{"compound": "uncovered, distorted (100) face of TaN in its cubic phase", "system": "surface Ta atom (bonded to 4 N, and to P of the adsorbate; 0.7 Å below the adsorbate-free surface's top heavy atom; one of 2 alike) beside reacted PCl3 (split into P (on N and Ta) and 3 × Cl (on Ta)), coverage 0.65 per nm²", "method": "r2SCAN ΔSCF on r2SCAN+rVV10 geometries", "remark": "its lab check passed, but had no case like this; the thin slab distorts; the surface is metastable, as it has a lower form; the slab is probably too thin, so it may be 0.4 eV off; its calibration, in a metal, may not carry over; other products may be lower", "BE(Ta 4f7/2) relative to the Fermi edge with single-line experimental calibration [eV]": 23.48}